{"compound": "TbRu3B2", "space_group": "P6/mmm, No. 191", "method": "PBEsol+SOC", "average DOS within approximately ±0.4 eV of the Fermi level [states/eV per atom]": 1.278, "largest single-site spin moment (m_max) [μB]": 5.777, "magnitude of the largest atomic orbital magnetic moment [μB]": 1.071}
{"compound": "ordered W0.5Mo0.5Se0.5Te1.5", "space_group": "P-6m2, No. 187", "system": "vanadium dopant on a W site (next to 6 Te), 1/6 substitution", "method": "PET-OMat-S (machine-learned potential)", "remark": "doubtful: it includes the strain energy of another functional's geometry", "energy of substitution [eV]": -0.74}
{"compound": "TaN", "space_group": "I41md", "system": "O substituting for N, 1 in 18", "method": "HSE06", "remark": "doubtful: it includes the strain energy of another functional's geometry", "energy of substitution [eV]": 0.26}
{"compound": "V15Ru", "space_group": "Pm-3m, No. 221", "system": "neutral vanadium vacancy defect (site 4 of 4), 32-atom simulation cell, Ru-rich chemical potentials", "method": "LDA", "remark": "doubtful: it includes the strain energy of another functional's geometry", "energy of formation [eV]": 3.16}